According to harmonic transition-state theory on r2SCAN+rVV10//rev-vdW-DF2, Zr(CH3O)(CH3)_ad → Zr(CH3)_ad + CH3O_ad on ZrSi2(021) (Si-term., c < a < b) (remark: the same calculation in rev-vdW-DF2 missed its lab check on barriers; the barrier may be too low, as DFT didn't follow the whole path) has a log10 of the forward rate constant in s⁻¹ at 200 °C of 2.8, a log10 of the forward rate constant in s⁻¹ at 300 °C of 4.6, a log10 of the forward rate constant in s⁻¹ at 400 °C of 5.9 and a log₁₀(k_−1/s⁻¹), reverse step, per site with θ = 1 for each reacting adsorbate, T = 300 °C of 4.6. According to harmonic transition-state theory on rev-vdW-DF2, the reaction SiH2I2* → SiHI2* + H* on Si-terminated C54-TiSi2(111) precovered with 3.9 (Cp) per nm² (supercell area of 1.82 nm²) (remark: this method missed its lab check on clean surfaces' barriers; an adsorbed state may be short-lived; it may split as it lands; the layer has a lower arrangement that the search missed; the layer rearranges into a higher form than its reference, and a lower one may exist; only an estimate, as no saddle converged) has a log10 of the forward rate constant in s⁻¹ at 200 °C of 1.8, a log10 of the forward rate constant in s⁻¹ at 300 °C of 3.6 and a log10 of the forward rate constant in s⁻¹ at 400 °C of 4.8. At the harmonic transition-state theory on rev-vdW-DF2 level, the reaction CH3CH(CH3)OH* → CH3CH(CH3)O* + H* on Mo(110) precovered with 5.3 Br per nm² (1.12 nm² cell) (remark: this method missed its lab check on clean surfaces' barriers; the layer rearranges into a higher form than its reference, and a lower one may exist; may be too fast, as any rise to the separated fragments isn't counted) shows a log10 of the forward rate constant in s⁻¹ at 200 °C of 10.4, a log10 of the forward rate constant in s⁻¹ at 300 °C of 10.9 and a log10 of the forward rate constant in s⁻¹ at 400 °C of 11.3. According to harmonic transition-state theory on rev-vdW-DF2, H2* → 2 H* on Si-terminated MoSi2(112) (tetragonal phase) at 8.1 Cl nm⁻² precoverage (supercell area of 1.24 nm²) (remark: this method missed its lab check on clean surfaces' barriers; the surface itself rearranges; the layer rearranges into a lower form than its reference; the layer has a lower arrangement that the search missed; counts from the reactant's rearranged layer; may include a further rebuilding of the surface; DFT didn't follow the whole path) has a log10 of the forward rate constant in s⁻¹ at 200 °C of 1.2, a log10 of the forward rate constant in s⁻¹ at 300 °C of 2.8 and a log10 of the forward rate constant in s⁻¹ at 400 °C of 3.9. At the harmonic transition-state theory on rev-vdW-DF2 level, the surface reaction CCHCO_ads → CCHC_ads + O_ads on single-crystal Ir(100) (remark: this method missed its lab check on barriers) shows a log10 of the forward rate constant in s⁻¹ at 200 °C of -0.8, a log10 of the forward rate constant in s⁻¹ at 300 °C of 1.4, a log10 of the forward rate constant in s⁻¹ at 400 °C of 3.0 and a log₁₀(k_−1/s⁻¹), reverse step, per site with θ = 1 for each reacting adsorbate, T = 300 °C of 7.9. According to harmonic transition-state theory on optB88-vdW//rev-vdW-DF2, Si2H6* → SiH3SiH2* + H* on the Si-terminated NbSi2(10-12) surface with 7.8 CH3/nm² preadsorbed (supercell area of 1.53 nm²) (remark: the same calculation in rev-vdW-DF2 missed its lab check on clean surfaces' barriers; the surface itself rearranges; an adsorbed state may be short-lived; it may split as it lands; the layer rearranges into a higher form than its reference, and a lower one may exist; may include a further rebuilding of the surface; only an estimate, as no saddle converged) has a log10 of the forward rate constant in s⁻¹ at 200 °C of 6.4, a log10 of the forward rate constant in s⁻¹ at 300 °C of 7.1 and a log10 of the forward rate constant in s⁻¹ at 400 °C of 7.6. According to harmonic transition-state theory on rev-vdW-DF2, *SiFI3 → *SiI3 + *F on Mo5Si3(110) (Si-terminated) (remark: this method missed its lab check on barriers; the path may rise further; only an estimate, as no saddle converged; further bonds break past the saddle) has a log10 of the forward rate constant in s⁻¹ at 200 °C of 12.0, a log10 of the forward rate constant in s⁻¹ at 300 °C of 12.0, a log10 of the forward rate constant in s⁻¹ at 400 °C of 12.1, a log₁₀(k_−1/s⁻¹), reverse step, per site with θ = 1 for each reacting adsorbate, T = 300 °C of 1.8 and a log10 γ at 300 °C, γ = reaction probability per gas-surface collision of 0.0. According to harmonic transition-state theory on optB88-vdW//rev-vdW-DF2, TaF5* → TaF4* + F* on Ta-precovered, Si-terminated TaSi2(10-12) (17.7 Ta/nm²) (supercell area of 1.53 nm²) (remark: the same calculation in rev-vdW-DF2 missed its lab check on clean surfaces' barriers; an adsorbed state may be short-lived; the layer has a lower arrangement that the search missed; the surface itself rearranges; a lower path, on which other bonds change too, may exist; may be too fast, as any rise to the separated fragments isn't counted) has a log10 of the forward rate constant in s⁻¹ at 200 °C of 7.1, a log10 of the forward rate constant in s⁻¹ at 300 °C of 8.0 and a log10 of the forward rate constant in s⁻¹ at 400 °C of 8.7. According to harmonic transition-state theory on optB88-vdW//rev-vdW-DF2, the adsorbed-state conversion of Hf(NH3)Br3 into Hf(HBr)(NH2)Br2 on (100)-oriented HfN with hafnium/nitrogen surface termination (remark: the same calculation in rev-vdW-DF2 missed its lab check on barriers) has a log10 of the forward rate constant in s⁻¹ at 200 °C of -3.4, a log10 of the forward rate constant in s⁻¹ at 300 °C of -0.5 and a log10 of the forward rate constant in s⁻¹ at 400 °C of 1.5. According to harmonic transition-state theory on rev-vdW-DF2, the dissociation of adsorbed Co(CH2CHCH2)(CO)3 into adsorbed Co(CH2CHCH2)(CO)2 and CO on the Si-terminated CoSi2(111) surface precovered with 16.1 silicon atoms per nm² (supercell area of 1.49 nm²) (remark: this method missed its lab check on clean surfaces' barriers; the barrier may be too high, as the path starts above the reactants' lowest state; only an estimate, as no saddle converged; may be too fast, as any rise to the separated fragments isn't counted) has a log10 of the forward rate constant in s⁻¹ at 200 °C of 5.3, a log10 of the forward rate constant in s⁻¹ at 300 °C of 7.0, a log10 of the forward rate constant in s⁻¹ at 400 °C of 8.2 and a log10 γ at 300 °C, γ = reaction probability per gas-surface collision of -3.2. At the harmonic transition-state theory on r2SCAN+rVV10//rev-vdW-DF2 level, the reaction Al(C2H5)3* + RuF5* → Al(C2H5)3F* + RuF4* on Al/Ru-terminated RuAl(110) (remark: the same calculation in rev-vdW-DF2 missed its lab check on barriers; the slab's lower magnetic state isn't used; further bonds break past the saddle) shows a common logarithm of the rate constant of the forward reaction in s⁻¹ per site, at 200 °C and unit coverages of 7.9, a common logarithm of the rate constant of the forward reaction in s⁻¹ per site, at 300 °C and unit coverages of 8.6 and a common logarithm of the rate constant of the forward reaction in s⁻¹ per site, at 400 °C and unit coverages of 9.1. At the harmonic transition-state theory on r2SCAN+rVV10//rev-vdW-DF2 level, the reaction PH* → H* + P* on Al/Cu-terminated η2-CuAl(001) (axes b < c < a) (remark: the same calculation in rev-vdW-DF2 missed its lab check on barriers) shows a log10 of the forward rate constant in s⁻¹ at 200 °C of 8.4, a log10 of the forward rate constant in s⁻¹ at 300 °C of 9.2, a log10 of the forward rate constant in s⁻¹ at 400 °C of 9.8 and a log₁₀(k_−1/s⁻¹), reverse step, per site with θ = 1 for each reacting adsorbate, T = 300 °C of 4.9.